First-principles data

crystal; symmetry; case; method; remark; effective mass of electrons [m_0]
LaY2Ga3N6; C2; -; GGA-PBEsol; -; 0.62
InGa2Te3; Cm; sheet, 1 layer thick; PBEsol+D3; -; 0.24
BaAlGa3O7; P63; -; GGA-PBEsol; -; 0.33
ZrF4; Ccce; sheet, 1 layer thick; r2SCAN+D3(BJ)-ATM; -; 2.53
K4In4As3P; P1; -; r²SCAN; doubtful; 0.21
Hf2SSe3; Pmn21; -; r2SCAN+D3(BJ); -; 0.55
YSiTe3; P-31m; sheet, 2 ML; rVV10; -; 0.35
Ir4P3N5; P1; -; GGA-PBEsol; doubtful; 1.62
La3BiIn4O12; Pm; -; revTPSS; -; 1.12
LuScCl4Br2; C2; -; TASK; doubtful; 2.87
Mg2AgAlSe4; I-42m; -; r²SCAN; -; 0.19
HgGaTeI; P3m1; sheet, 1 layer thick; mBEEF; -; 0.14